a-InGaZnO4 (cooling rate 3 K/ps), O atom (bonded to 2 In and 1 Ga; 2.66 Å from the defect) at an O vacancy holding one H (charge -1; as H on metal; the missing O was bonded to 1 In and 2 Ga; nearest metals Ga at 1.6 Å, In at 1.6 Å, Ga at 2.2 Å, In at 3.1 Å and Ga at 3.6 Å); HSE06 on r2SCAN geometries (remark: such values missed their lab check; a learned potential made the glass; metals trap two of the electrons, and in HSE06 such forms are almost never as stable as charge +1); quadrupole coupling C_Q of ¹⁷O: 4.12 MHz